Calculated properties

- Zr<sub>4</sub>SnSe<sub>10</sub> (space group C2/m), isolated sheet, 1 layer thick: HSE06+D3 ⟨d<sub>NN</sub>⟩ 2.664 Å, thickness between the outermost atoms 3.501 Å, a 3.786 Å, lattice constant b 32.92 Å
- YRuSn<sub>2</sub>, slab model of the (001) surface, around 11 Å in thickness, indices relative to the ordered structure's axes, outermost Sn exchanged for Pb: GGA-PBEsol ⟨d<sub>NN</sub>⟩ 2.781 Å, thickness between the outermost atoms 10.61 Å, distance from a substituted site to the nearest host atom in the film 2.733 Å